DFT results

Task: estimate the DFT (r2SCAN) result for Sc2MgPt4Zn (R-3m, No. 166).
Answer: Sc 3d PDOS at EF (states/eV/Sc atom) 0.54, Pt 5d PDOS at EF (states/eV/Pt atom) 0.27 and Zn 3d PDOS at EF (states/eV/Zn atom) 0.006

Q: What does DFT (r2SCAN) give for Ca3Mg4Pd4 (Immm)?
A: The Ca 3d PDOS at EF (states/eV/Ca atom) is 0.32 and the Pd 4d PDOS at EF (states/eV/Pd atom) is 0.096.

Task: estimate the DFT (r2SCAN) result for Ru3Rh3Pt (P63/m, No. 176).
Answer: Ru 4d PDOS at EF (states/eV/Ru atom) 1.29, Rh 4d PDOS at EF (states/eV/Rh atom) 1.19 and Pt 5d PDOS at EF (states/eV/Pt atom) 0.78

Task: estimate the r²SCAN+rVV10 result for Tl2RhBr6 (Fm-3m).
Answer: Tl 6s PDOS at EF (states/eV/Tl atom) 0.13, Tl 6p PDOS at EF (states/eV/Tl atom) 0.054, Rh 4d PDOS at EF (states/eV/Rh atom) 2.55 and Br 4p PDOS at EF (states/eV/Br atom) 0.66

Q: What does DFT (r2SCAN) give for Sc2HfGaC (P4/mmm, No. 123)?
A: The Sc 3d PDOS at EF (states/eV/Sc atom) is 0.49, the Hf 5d PDOS at EF (states/eV/Hf atom) is 0.70, the Ga 4s PDOS at EF (states/eV/Ga atom) is 0.002, the Ga 4p PDOS at EF (states/eV/Ga atom) is 0.016 and the C 2p PDOS at EF (states/eV/C atom) is 0.050.

Task: estimate the DFT (r2SCAN) result for Pd2SnSe3 (P-3m1, No. 164).
Answer: Pd 4d PDOS at EF (states/eV/Pd atom) 0.72, Sn 5s PDOS at EF (states/eV/Sn atom) 0.14, Sn 5p PDOS at EF (states/eV/Sn atom) 0.70 and Se 4p PDOS at EF (states/eV/Se atom) 0.59

Task: estimate the DFT (r2SCAN) result for Mo13Cr3 (Amm2, No. 38).
Answer: Mo 4d PDOS at EF (states/eV/Mo atom) 0.31 and Cr 3d PDOS at EF (states/eV/Cr atom) 0.46

Q: What does r²SCAN+rVV10 give for Au2BiSb2 (R-3m, No. 166)?
A: The Au 5d PDOS at EF (states/eV/Au atom) is 0.11, the Bi 6s PDOS at EF (states/eV/Bi atom) is 0.016, the Bi 6p PDOS at EF (states/eV/Bi atom) is 0.61, the Sb 5s PDOS at EF (states/eV/Sb atom) is 0.045 and the Sb 5p PDOS at EF (states/eV/Sb atom) is 0.55.

Q: What does DFT (r2SCAN) give for TiTaRh (C2/m, No. 12)?
A: The Ti 3d PDOS at EF (states/eV/Ti atom) is 0.61, the Ta 5d PDOS at EF (states/eV/Ta atom) is 0.54 and the Rh 4d PDOS at EF (states/eV/Rh atom) is 0.60.

Task: estimate the DFT (r2SCAN) result for Ti3Pd2Zn3 (Immm, No. 71).
Answer: Ti 3d PDOS at EF (states/eV/Ti atom) 0.83, Pd 4d PDOS at EF (states/eV/Pd atom) 0.16 and Zn 3d PDOS at EF (states/eV/Zn atom) 0.011

Task: estimate the DFT (r2SCAN) result for TaMn2Pd8 (C2/m).
Answer: Ta 5d PDOS at EF (states/eV/Ta atom) 0.98, Mn 3d PDOS at EF (states/eV/Mn atom) 0.25 and Pd 4d PDOS at EF (states/eV/Pd atom) 0.27

Q: What does DFT (r2SCAN) give for V5NiPt4 (P4/mmm, No. 123)?
A: The V 3d PDOS at EF (states/eV/V atom) is 0.96, the Ni 3d PDOS at EF (states/eV/Ni atom) is 0.69 and the Pt 5d PDOS at EF (states/eV/Pt atom) is 0.19.

Q: What does DFT (r2SCAN) give for Y2Rh3Ir (R-3m, No. 166)?
A: The Y 4d PDOS at EF (states/eV/Y atom) is 0.31, the Rh 4d PDOS at EF (states/eV/Rh atom) is 0.47 and the Ir 5d PDOS at EF (states/eV/Ir atom) is 0.56.

Task: estimate the DFT (r2SCAN) result for Sc2InN (R-3m, No. 166).
Answer: Sc 3d PDOS at EF (states/eV/Sc atom) 0.80, In 5s PDOS at EF (states/eV/In atom) 0.037, In 5p PDOS at EF (states/eV/In atom) 0.28 and N 2p PDOS at EF (states/eV/N atom) 0.036

Q: What does DFT (r2SCAN) give for MgIr6P4 (P-6m2, No. 187)?
A: The Ir 5d PDOS at EF (states/eV/Ir atom) is 0.58 and the P 3p PDOS at EF (states/eV/P atom) is 0.20.

Task: estimate the r²SCAN+rVV10 result for La4GaSe3 (Pm-3m).
Answer: La 5d PDOS at EF (states/eV/La atom) 0.38, La 4f PDOS at EF (states/eV/La atom) 0.077, Ga 4s PDOS at EF (states/eV/Ga atom) 0.003, Ga 4p PDOS at EF (states/eV/Ga atom) 0.25 and Se 4p PDOS at EF (states/eV/Se atom) 0.027